First-principles data

Within GGA-PBEsol, the (100) Ba2Mn3As2O2 surface (I4/mmm, no. 139) (5.9 Å thick film) (remark: not the ground state) is found to have an avg. NN distance r_NN of 2.287 Å, an extent of the slab's atomic coordinates along the surface normal of 4.050 Å and a minimum interatomic distance of 1.953 Å. Within r²SCAN, the (110) Ti2RuNiSb2 surface (I-42d, no. 122) (8.5 Å thick film) is found to have an avg. NN distance r_NN of 2.459 Å, an extent of the slab's atomic coordinates along the surface normal of 6.895 Å and a minimum interatomic distance of 2.331 Å. the (11-20) BaSrZnAl surface (R3m, no. 160) (4.5 Å thick film) was studied in r²SCAN, where its avg. NN distance r_NN equals 2.866 Å, its extent of the slab's atomic coordinates along the surface normal equals 2.577 Å and its minimum interatomic distance equals 2.494 Å. Within HSE, the (101) LaAuO surface (P4/nmm, no. 129) (14.1 Å thick film) is found to have an avg. NN distance r_NN of 2.542 Å, an extent of the slab's atomic coordinates along the surface normal of 12.52 Å and a minimum interatomic distance of 2.307 Å.